Computed values

compound	symmetry	case	experimental value	theory	remark	calculated smallest direct gap [eV]
CdLi₂SiTe₄	I4̄	sheared by +2.25% between the [100] and [001] axes	-	hybrid DFT (HSE06)	-	2.513
CuAu-I AlGaAs₂	-	uniaxially strained by +1.5% along [100]	-	r²SCAN+D4	-	1.480
Ga₇InPAs₇	Cm	(001) plane strained biaxially by +3%	-	hybrid DFT (HSE06)	doubtful: the step to a band edge, which was taken from another method's bands, may not hold here	0.283
lead niobate (PbNb₂O₆)	R3	(0001) plane strained biaxially by +0.5%	-	PBE0@PBE	-	5.231
PtSr₂TeO₆	I4/m	under 6 GPa pressure	-	PW91	doubtful: the gap is so narrow that the bands may be crossed or inverted	0.102
hafnium germanate (HfGeO₄)	Cmmm	-	-	GW (G0W0 from PBE)	-	3.275
B₃As₂Sb	P3m1	uniaxially strained by -2.4% along [0001]	-	MS2	-	1.856
stannic oxide (SnO₂)	P3₂21	-	SnO2 (P42/mnm): band gap = 3.5 eV (n-type electrode)	GLLB-SC	-	4.118